Simulation summary

Compound, System, Method, Remark, Result
"bare θ-TaN(0001), ending in Ta", "ordered monolayer of the amine C4H11N (R-NH2 → RNH2*, R = butyl), 5.38 molecules per nm², 2 per cell", r2SCAN+rVV10 on rev-vdW-DF2 geometries, this kind of calculation missed its lab check; such changes were mostly too negative, work function difference (coated minus uncoated) -3.35 eV
pristine (110) surface of rutile TiO2, "ordered monolayer of the thiol C6HF5S (R-SH → RS* + H*, R = pentafluorophenyl, H* on a surface anion), areal density 3.49 nm⁻², 2-molecule supercell", rev-vdW-DF2, "this kind of calculation missed its lab check; sensitive to the slab's thickness; such changes were mostly too negative; not every molecule is bonded to the surface; protons moved, so the layer isn't quite the equation's product", "change in work function after coating, taken as the vacuum-level step with band bending neglected 0.69 eV"
adsorbate-free Pt(111) surface, "ordered monolayer of the phosphonic acid C11H26NO3P (R-PO(OH)2 → RPO3H* + ½ H2, R = 11-aminoundecyl), areal density 5 nm⁻², 1-molecule supercell", r2SCAN+rVV10 on rev-vdW-DF2 geometries, this kind of calculation missed its lab check; such changes were mostly too negative; includes a rearrangement of the surface, work function difference (coated minus uncoated) -3.20 eV
clean AlN(10-10) surface, "ordered monolayer of the phosphonic acid C11H25O3P (R-PO(OH)2 → RPO3H* + H*, R = undecyl, H* on a surface anion), areal density 3.24 nm⁻², 1-molecule supercell", optB88-vdW on rev-vdW-DF2 geometries, "this kind of calculation missed its lab check; such changes were mostly too negative; protons moved, so the layer isn't quite the equation's product", "change in work function after coating, taken as the vacuum-level step with band bending neglected 0.71 eV"
adsorbate-free Rh(111) surface, "ordered monolayer of the carboxylic acid C9H18O2 (R-COOH → RCOO* + ½ H2, R = octyl), areal density 4.6 nm⁻², 2-molecule supercell", optB88-vdW on rev-vdW-DF2 geometries, this kind of calculation missed its lab check; such changes were mostly too negative; noisy by about 0.05 eV, work function difference (coated minus uncoated) -1.60 eV
adsorbate-free Ni(111) surface, "ordered monolayer of the amine C4H11N (R-NH2 → RNH2*, R = butyl), areal density 4.81 nm⁻², 1-molecule supercell", optB88-vdW on rev-vdW-DF2 geometries, this kind of calculation missed its lab check; such changes were mostly too negative; noisy by about 0.05 eV, work function difference (coated minus uncoated) -3.14 eV
bare Mo(110), "ordered monolayer of the carboxylic acid C11H5F17O2 (R-COOH → RCOO* + ½ H2, R = 1H,1H,2H,2H-perfluorodecyl), 2.86 molecules per nm², 1 per cell", rev-vdW-DF2, "this kind of calculation missed its lab check; such changes were mostly too negative; a carboxylate has bent over, and binds through its carbon too", work function difference (coated minus uncoated) 0.20 eV
adsorbate-free Al(111) surface, "ordered monolayer of C6H6O (R-OH → RO* + ½ H2, R = phenyl), areal density 4.15 nm⁻², 2-molecule supercell", rev-vdW-DF2, this kind of calculation missed its lab check; such changes were mostly too negative; a thicker slab binds a little more weakly, work function difference (coated minus uncoated) -0.26 eV
clean ZrN(100) surface, "ordered monolayer of the amine C12H27N (R-NH2 → RNH2*, R = dodecyl), areal density 3.18 nm⁻², 1-molecule supercell", r2SCAN+rVV10 on rev-vdW-DF2 geometries, this kind of calculation missed its lab check; such changes were mostly too negative, work function difference (coated minus uncoated) -1.06 eV
bare Ru(0001), "ordered monolayer of the alcohol C10H5F17O (R-OH → RO* + ½ H2, R = 1H,1H,2H,2H-perfluorodecyl), 2.27 molecules per nm², 1 per cell", optB88-vdW on rev-vdW-DF2 geometries, this kind of calculation missed its lab check; such changes were mostly too negative; noisy by about 0.05 eV, work function difference (coated minus uncoated) -0.05 eV
pristine m-ZrO2(001), "ordered monolayer of the amine C12H27N (R-NH2 → RNH2*, R = dodecyl), areal density 3.73 nm⁻², 1-molecule supercell", rev-vdW-DF2, this kind of calculation missed its lab check; such changes were mostly too negative; the surface may rebuild to a lower form, "change in work function after coating, taken as the vacuum-level step with band bending neglected -2.32 eV"
H-passivated Ge(111) surface with one H per top-layer Ge, "ordered monolayer of the alkene C6H12 (Ge-H* + R-CH=CH2 → Ge-CH2CH2R*, R = butyl), areal density 4.81 nm⁻², 2-molecule supercell", optB88-vdW on rev-vdW-DF2 geometries, this kind of calculation missed its lab check; such changes were mostly too negative, "change in work function after coating, taken as the vacuum-level step with band bending neglected -0.88 eV"